{"formula": "the reaction HCOOH* → CHOH* + O* on Ru(10-15) precovered with 2.4 Me-amd per nm²", "case": "1.69 nm² cell, Me-amd: N,N'-dimethylacetamidinate", "xc": "harmonic transition-state theory on RPBE//rev-vdW-DF2", "log₁₀(k_−1/s⁻¹), reverse step, per site with θ = 1 for each reacting adsorbate, T = 300 °C": 4.4}